Simulation summary

gaseous SiOCl2, name: dichlorooxosilicon; ωB97X-D3(BJ); Si-O distance 1.505 Å; Si-Cl distance (center to ligand) 2.002 Å; Cl-Si-Cl angle 108 degrees; Cl-Si-O angle 126 degrees
the first transition state in the aqueous cleavage of the Si-O bond of SiF3-OSi(OSiH3)3 (a cluster model of SiO2) by H3PO4, 3 further explicit waters, etchant at 1 mol/L, associative path; at this point: Si-O forms; B3LYP-D4/C-PCM; Si-O distance (bond to the leaving group) 1.603 Å; magnitude of the imaginary frequency 147 cm-1; Si-O distance (forming bond) 2.278 Å; angle between the forming bond and the bond to the leaving group 83 degrees
first transition state in the aqueous cleavage of the Si-O bond of Si(CH3)2(CH2OC(O)(C(CH3)(=CH2)))-OCH3 by acid hydrolysis with H3O⁺, 3 further explicit waters, etchant at 1 mol/L, associative path; at this point: Si-O forms and H transfer; B3LYP-D4/C-PCM; Si-O distance (bond to the leaving group) 1.828 Å; magnitude of the imaginary frequency 68 cm-1; Si-O distance (forming bond) 2.381 Å; angle between the forming bond and the bond to the leaving group 176 degrees
third intermediate in the aqueous cleavage of the Si-O bond of Si(OSiH3)(OH)2-OH (a cluster model of SiO2) by HF, 3 further explicit waters, etchant at 1 mol/L, associative path; at this point: adduct; B3LYP-D4/C-PCM; Si-O distance (bond to the leaving group) 1.861 Å; Si-F distance (new bond) 1.714 Å; angle between the new bond and the bond to the leaving group 179 degrees
gas-phase formation of SiHCl2OCH3 and H2 from SiH2Cl2 and CH3OH by protonolysis; ωB97X-D3(BJ); Si-O distance (new bond in the first product) 1.62 Å; Si-O Mayer bond order (new bond in the first product) 1.26; Hirshfeld charge on the Si in the first product 0.41 e; H-H distance (new bond in the second product) 0.76 Å; H-H Mayer bond order (new bond in the second product) 1.00
third intermediate in the aqueous cleavage of the Si-O bond of Si(OH)2(O⁻)-OSiH3 (a cluster model of SiO2 in an alkali) by water (helped by H3PO4), 3 further explicit waters, etchant at 1 mol/L, associative path; at this point: adduct; B3LYP-D4/C-PCM; Si-O distance (bond to the leaving group) 1.958 Å
second intermediate in the aqueous cleavage of the Si-O bond of Si-OH at a corner of the cage Si4O6, whose other corners bear H (a cluster model of SiO2) by F⁻, 3 further explicit waters, etchant at 1 mol/L, associative path; at this point: adduct; B3LYP-D4/C-PCM; Si-O distance (bond to the leaving group) 1.740 Å; Si-F distance (new bond) 1.706 Å; angle between the new bond and the bond to the leaving group 90 degrees
the third transition state in the aqueous cleavage of the Si-O bond of Si(NH2)(OH)2-OSiH3 (a cluster model of silicon oxynitride) by water (helped by H3PO4), 3 further explicit waters, etchant at 1 mol/L, associative path; at this point: H transfer; B3LYP-D4/C-PCM; Si-O distance (bond to the leaving group) 1.850 Å; magnitude of the imaginary frequency 441 cm-1
second transition state in the aqueous cleavage of the Si-O bond of Si(CH=CH2)(OH)2-OSiH3 (a cluster model of a low-k film or a silane's monolayer) by OH⁻, 3 further explicit waters, etchant at 1 mol/L, associative path; at this point: Si-O breaks; B3LYP-D4/C-PCM; Si-O distance (bond to the leaving group) 2.295 Å; magnitude of the imaginary frequency 182 cm-1
second transition state in the aqueous cleavage of the Si-O bond of SiF3-OSi(NH2)3 (a cluster model of silicon oxynitride) by water, 3 further explicit waters, in pure water, associative path; at this point: 2 H transfers; B3LYP-D4/C-PCM; Si-O distance (bond to the leaving group) 1.644 Å; magnitude of the imaginary frequency 596 cm-1
the first transition state in the aqueous cleavage of the Si-O bond of Si(OH)3-OH by H2O2 (keeping its O-O bond), 3 further explicit waters, etchant at 1 mol/L, associative path; at this point: Si-O forms and H transfer; B3LYP-D4/C-PCM; Si-O distance (bond to the leaving group) 1.686 Å; magnitude of the imaginary frequency 385 cm-1; Si-O distance (forming bond) 1.955 Å; angle between the forming bond and the bond to the leaving group 84 degrees
first intermediate in the aqueous cleavage of the Si-O bond of SiH(OSiH3)2-OSiH3 (a cluster model of hydrogen silsesquioxane) by acid hydrolysis with H3O⁺, 3 further explicit waters, etchant at 1 mol/L, associative path; at this point: adduct; B3LYP-D4/C-PCM; Si-O distance (bond to the leaving group) 1.634 Å
first intermediate in the aqueous cleavage of the Si-O bond of Si(OSiH3)2(NH2)-OSiH3 (a cluster model of silicon oxynitride) by HF2⁻, 3 further explicit waters, etchant at 1 mol/L, associative path; at this point: adduct; B3LYP-D4/C-PCM; Si-O distance (bond to the leaving group) 1.669 Å; Si-F distance (new bond) 1.738 Å; angle between the new bond and the bond to the leaving group 91 degrees
gas-phase encounter complex of SiCl3(CH2CH2CH3) and HOSiH2OSiH2OH leading to SiCl2(CH2CH2CH3)(OSiH2OSiH2OH) and HCl, singlet; path: proton relay through the neighboring OH; second reactant: a molecular model of a pair of neighbouring silanols; surface modeled: silica; ωB97X-D3(BJ); Si-O distance (bond that the reaction forms) 3.57 Å; Si-O Mayer bond order (bond that the reaction forms) 0.00; H-Cl distance (bond that the reaction forms) 2.63 Å; H-Cl Mayer bond order (bond that the reaction forms) 0.04; H-O distance (bond that the reaction forms) 2.36 Å; H-O Mayer bond order (bond that the reaction forms) 0.03
fourth intermediate in the aqueous cleavage of the Si-O bond of Si(OSiH3)F2-OSiH3 (a cluster model of SiO2) by NH2OH (by its O), 3 further explicit waters, etchant at 1 mol/L, associative path; at this point: adduct; B3LYP-D4/C-PCM; Si-O distance (bond to the leaving group) 1.965 Å
transition state 1 of the Si(OH)3-OSiH3 + OH⁻ reaction in water (Si–O scission, cluster model of SiO2), 3 further explicit waters, etchant at 1 mol/L, associative path; at this point: Si-O forms and H transfer; B3LYP-D4/C-PCM; Si-O distance (bond to the leaving group) 1.670 Å; magnitude of the imaginary frequency 203 cm-1; Si-O distance (forming bond) 2.352 Å; angle between the forming bond and the bond to the leaving group 177 degrees
third transition state in the aqueous cleavage of the Si-O bond of Si(OSiH3)2(CH3)-OSiH3 (a cluster model of a low-k organosilicate) by HF with acetic acid, 3 further explicit waters, etchant at 1 mol/L, its parts already together, associative path; at this point: Si-O breaks; B3LYP-D4/C-PCM; Si-O distance (bond to the leaving group) 2.193 Å; magnitude of the imaginary frequency 58 cm-1
first transition state in the aqueous cleavage of the Si-O bond of Si(OH)3-OAl(OH)3⁻ (a cluster model of a silicate of Al) by OH⁻, 3 further explicit waters, etchant at 1 mol/L, associative path; at this point: Si-O forms; B3LYP-D4/C-PCM (remark: continuum solvation is poor at so high a charge); Si-O distance (bond to the leaving group) 1.603 Å; magnitude of the imaginary frequency 229 cm-1; Si-O distance (forming bond) 2.318 Å; angle between the forming bond and the bond to the leaving group 85 degrees
the second intermediate in the aqueous cleavage of the Si-O bond of SiF2-O in the ring SiF2O(SiH2O)3 (a cluster model of SiO2) by acid hydrolysis with H3O⁺, 3 further explicit waters, etchant at 1 mol/L, associative path; at this point: adduct; B3LYP-D4/C-PCM; Si-O distance (bond to the leaving group) 1.656 Å
the second transition state in the aqueous cleavage of the Si-O bond of Si(OCH3)2(CH2OC(O)(C(CH3)(=CH2)))-OCH3 by OH⁻, 3 further explicit waters, etchant at 1 mol/L, associative path; at this point: Si-O breaks and 2 H transfers; B3LYP-D4/C-PCM; Si-O distance (bond to the leaving group) 2.521 Å; magnitude of the imaginary frequency 82 cm-1
gaseous Si(OtBu)3, name: tris(tert-butoxo)silicon; ωB97X-D3(BJ); Si-O distance (center to ligand) 1.642 Å; O-Si-O angle 108 degrees
Si(OH)3–OH molecule in water, pre-attack state, target bond denoted by the dash; B3LYP-D4/C-PCM; Si-O distance (bond to the leaving group) 1.635 Å
the second transition state in the aqueous cleavage of the Si-O bond of SiF3-OPO(OH)2 (a cluster model of phosphosilicate glass) by water (helped by H3PO4), 3 further explicit waters, etchant at 1 mol/L, associative path; at this point: H transfer; B3LYP-D4/C-PCM; Si-O distance (bond to the leaving group) 1.665 Å; magnitude of the imaginary frequency 462 cm-1
the third transition state in the aqueous cleavage of the Si-O bond of Si(OH)2-O in the ring Si(OH)2O(SiH2O)2 (a cluster model of strained SiO2) by HF with H3O⁺, 3 further explicit waters, etchant at 1 mol/L, its parts already together, associative path; at this point: Si-O breaks; B3LYP-D4/C-PCM; Si-O distance (bond to the leaving group) 2.177 Å; magnitude of the imaginary frequency 92 cm-1
first intermediate in the aqueous cleavage of the Si-O bond of Si(NHSiH3)2(OH)-OSiH3 (a cluster model of silicon oxynitride) by H3PO4, 3 further explicit waters, etchant at 1 mol/L, associative path; at this point: adduct; B3LYP-D4/C-PCM; Si-O distance (bond to the leaving group) 1.680 Å
first transition state in the aqueous cleavage of the Si-O bond of Si(CH2Cl)(OH)2-OSiH3 (a cluster model of a low-k film or a silane's monolayer) by HF, 3 further explicit waters, etchant at 1 mol/L, associative path; at this point: Si-F forms and 2 H transfers; B3LYP-D4/C-PCM; Si-O distance (bond to the leaving group) 1.697 Å; magnitude of the imaginary frequency 308 cm-1; Si-F distance (forming bond) 1.926 Å; angle between the forming bond and the bond to the leaving group 176 degrees
third intermediate in the aqueous cleavage of the Si-O bond of Si(CH(CH3)2)(OH)2-OSiH3 (a cluster model of a low-k film or a silane's monolayer) by HF with H3O⁺, 3 further explicit waters, etchant at 1 mol/L, its parts already together, associative path; at this point: adduct; B3LYP-D4/C-PCM; Si-O distance (bond to the leaving group) 2.072 Å; Si-F distance (new bond) 1.683 Å; angle between the new bond and the bond to the leaving group 172 degrees
Si(OH)F2-OSi(OH)3 cluster model of SiO2 at the third transition state of silicon–oxygen bond scission by HF2⁻ in water, 3 further explicit waters, etchant at 1 mol/L, associative path; at this point: H transfer; B3LYP-D4/C-PCM; Si-O distance (bond to the leaving group) 1.887 Å; magnitude of the imaginary frequency 555 cm-1
TS2 for H3PO4-assisted Si–O hydrolysis of SiF3-OSi(OH)2F (SiO2 cluster model) in water, 3 further explicit waters, etchant at 1 mol/L, associative path; at this point: H transfer; B3LYP-D4/C-PCM; Si-O distance (bond to the leaving group) 1.651 Å; magnitude of the imaginary frequency 527 cm-1
third intermediate in the aqueous cleavage of the Si-O bond of SiF3-OSi(CH3)3 (a cluster model of a silylated oxide or low-k film) by F⁻, 3 further explicit waters, etchant at 1 mol/L, associative path; at this point: adduct; B3LYP-D4/C-PCM; Si-O distance (bond to the leaving group) 1.941 Å
third transition state in the aqueous cleavage of the Si-O bond of SiF-O at a corner of the cage Si4O6, whose other corners bear H (a cluster model of SiO2) by acid hydrolysis with H3O⁺, 3 further explicit waters, etchant at 1 mol/L, associative path; at this point: H transfer; B3LYP-D4/C-PCM; Si-O distance (bond to the leaving group) 1.858 Å; magnitude of the imaginary frequency 370 cm-1
the transition state of the gas-phase reaction CH3CH2OH + cyclo[NHSiH2NHSiH2] → CH3CH2OSiH2NHSiH2NH2, singlet path; second reactant: a molecular model of a silazane ring of two Si; surface modeled: silicon nitride; ωB97X-D3(BJ); Si-O distance (forming bond) 1.88 Å; Si-O Mayer bond order (forming bond) 0.62